First-principles data

An O atom (bonded to 1 In, 1 Ga and 1 Zn at 1.87 to 2.03 Å) in amorphous In-Ga-Zn oxide (In:Ga:Zn = 2:1:3) (defect-free, quenched sample 2) was studied in r2SCAN with semicore states (remark: such values missed their lab check; a learned potential made the glass), where its C_Q(¹⁷O) equals 5.21 MHz.
The reaction C3H9OSi* + H* → C3H10OSi at a full inhibitor layer of (dimethylamino)trimethylsilane (bound by SiMe3(NMe2) + H* → SiC3H9* + C2H7N; 2.5 per nm²) on amorphous Si2N2O with 1.7 NH2, 3.4 OH and 3.4 NH per nm² (1.18 nm² cell) was studied in transition-state theory on HSE06-D3(BJ)//r2SCAN+rVV10 (remark: r2SCAN+rVV10 missed its lab check on layers' densities and losses; an upper limit; from a constrained structure, not a true saddle; its edge-sharing tetrahedra may be unusually reactive; one patch of a glass that a learned potential made; the slab has a lower form; with estimated vibrations), where its forward Arrhenius activation energy at 250 °C equals 3.79 eV and its base-10 logarithm of the forward rate constant in s⁻¹ at 250 °C equals -23.1.
Within PBE0-D3(BJ)//ωB97X-D3(BJ), the vapor-phase ligand metathesis of Al(C₂H₅)₃ with AlH₃ giving AlH(C₂H₅)₂ and AlH₂(C₂H₅) (remark: not checked against measurements) is found to have a singlet TS enthalpy at 298 K with respect to the isolated reactants (step 2 of 2) of -73.7 kJ mol⁻¹.
Within optB88-vdW//rev-vdW-DF2, the reaction AlH(CH3)* → Al(CH3)* + H* on Al/Co-terminated CoAl(110) (remark: the same calculation in rev-vdW-DF2 missed its lab check) is found to have an activation energy from the adsorbed reactant of 0.03 eV.
an adlayer of NiCp on Ni-terminated δ-Ni2Si(100) (axes b < a < c) (lateral cell area: 1.05 nm²) was studied in r2SCAN+rVV10//rev-vdW-DF2 (remark: not checked against measurements), where its mean reaction energy per adsorbate for forming the adlayer from Ni(s), CH₄(g) and H₂(g), at 1.0 nm⁻² equals 4.84 eV, its mean reaction energy per adsorbate for forming the adlayer from Ni(s), CH₄(g) and H₂(g), at 1.9 nm⁻² equals 4.86 eV and its mean reaction energy per adsorbate for forming the adlayer from Ni(s), CH₄(g) and H₂(g), at 3.8 nm⁻² equals 5.56 eV.
The S(C) defect in 4H-SiC (4H structure, uncharged defect at the h site of the C sublattice, mean over all directions) was studied in HSE06 (partly with r2SCAN force constants) + T-matrix and Boltzmann transport (remark: the same calculation in r2SCAN missed its lab check; from a small supercell, whose images affect the defect strongly), where its lattice thermal conductivity at 300 K for a defect concentration of 1 × 10¹⁷ cm⁻³ equals 471 W/m·K, its lattice thermal conductivity κL (300 K, 1e18 defects/cm³) equals 464 W/m·K, its lattice thermal conductivity κl (300 K, 1e19 defects/cm³) equals 411 W/m·K, its phonon thermal conductivity at 300 K and a defect density of 1 × 10²⁰ cm⁻³ equals 259 W/m·K and its κL at 300 K with 1 × 10²¹ defects/cm³ equals 119 W/m·K.
Within rev-vdW-DF2, the reaction cyclo[C(CH2CH3)CH2CH2CHCH]* → EtCpH* + H* on Al-terminated RuAl(100) (EtCpH: 1-ethylcyclopentadiene) (remark: this method missed its lab check) is found to have an activation energy from the adsorbed reactant of 1.21 eV.
interstitial Li in a-SiN:H with 20 at.% H (q = +1, mean over supercells) was studied in r2SCAN meta-GGA (remark: the glass is a bond-switching model), where its Bader charge of Li at the transition state of migration equals 0.89 e, its net spin moment at the migration saddle point equals 0 μ_B, its distance between Li and the closest neighboring atom in the activated state of migration equals 1.94 Å and its glass strain energy at the top of the migration barrier equals 0.66 eV.
MeSO3H adsorbed on amorphous SiO2 with 4.1 F per nm² (not dissociated, surface concentration 0.69E14 cm-2) was studied in ωB97M-V//r2SCAN+rVV10 (remark: not checked against measurements; one small patch, and a learned potential made the glass; the surface is metastable, as it has a lower form), where its binding energy to the surface (negative if bound) equals -0.70 eV.
An N atom (bonded to 3 H, and to Zn of the surface; donating an H bond to O) of intact adsorbed NH3 on clean a-InGaZnO₄ slab (areal coverage of 0.86 per square nanometer) was studied in HSE06 ΔSCF on r2SCAN+rVV10 geometries (remark: its lab check passed, but had no case like this; one small patch, and a learned potential made the glass), where its N 1s BE (vs. E_vac of the adsorbate-free surface, one-point calibration to experiment) equals 406.75 eV.
Within transition-state theory on rev-vdW-DF2//r2SCAN+rVV10, HfI4 adsorbed on a full inhibitor layer of trimethoxy(propyl)silane (bound by Si(nPr)(OMe)3 → SiC6H15O3* + ½ H2; 1.9 per nm²), less one molecule per cell, on bare Ru(0001) surface (10 Pa gas pressure, 1.57 nm² cell) (remark: not checked against measurements; with estimated vibrations) is found to have a log10 of the fractional coverage of physisorbed or chemisorbed intact molecules in equilibrium with the gas at 250 °C, not counting reactions of 0.0.
C on O's site next to Ta on Zr's site in monoclinic ZrO2 (space group P21/c) (charge -1, at a 4-fold site of O, C1 symmetry, atom: the defect's C, with 1 Ta, 3 Zr and 3 O as neighbours) was studied in r2SCAN meta-GGA, where its highest single-atom vibrational wavenumber with all other atoms frozen equals 831 cm⁻¹, its ν̃_E (intermediate-stiffness axis, all other atoms fixed) equals 620 cm⁻¹ and its ν̃_E (softest axis, all other atoms fixed) equals 575 cm⁻¹.